DFT results

When a free-standing (111) film of 5 cation layers cut from polar orthorhombic (Pca21) Hf0.5Zr0.5O2 (polar axis c, Hf and Zr in alternate planes, with 4 H2O taken up on each face and 1 × (H⁺ taken off on the positive face and H⁺ added on the negative face) per 45 Å² cell) is calculated with r2SCAN+rVV10 (remark: not checked against measurements), the relaxation of the metal-layer spacing d_1,2 compared with the bulk crystal (first layer on the positive side of the polarization) is -0.6 %.